{"compound": "oxygen diffusion along the CSL heterointerface of Cu(111) and β-phase Si3N4(0001)", "system": "matched at 9:1 surface cells, rotated by 0°, Si3N4 strained by -0.3% and -0.3%", "method": "r2SCAN meta-GGA", "remark": "this method missed its lab check; an idealized interface", "energy penalty for substitutional occupancy by O relative to its most stable state there [eV]": 0.26, "energy of the O interstitial relative to the lowest-energy O configuration there [eV]": 0.00}
{"compound": "O diffusion along the coincidence interface of Cu(001) with TiN(001)", "system": "matched at 13:9 surface cells, rotated by 33.7°, TiN strained by 1.5% and 1.5%", "method": "r2SCAN meta-GGA", "remark": "this method missed its lab check; an idealized interface", "energy penalty for substitutional occupancy by O relative to its most stable state there [eV]": 0.00, "energy of the O interstitial relative to the lowest-energy O configuration there [eV]": 0.07}
{"compound": "O diffusion along the Σ9 (114)[1-10] symmetric tilt grain boundary in bcc Nb", "method": "RPBE", "remark": "the same calculation in r2SCAN missed its lab check", "energy penalty for substitutional occupancy by O relative to its most stable state there [eV]": 0.40, "energy of the O interstitial relative to the lowest-energy O configuration there [eV]": 0.00}
{"compound": "O diffusion in bulk Ir", "method": "r2SCAN+rVV10", "remark": "the same calculation in r2SCAN missed its lab check", "energy penalty for substitutional occupancy by O relative to its most stable state there [eV]": 0.00, "energy of the O interstitial relative to the lowest-energy O configuration there [eV]": 0.25}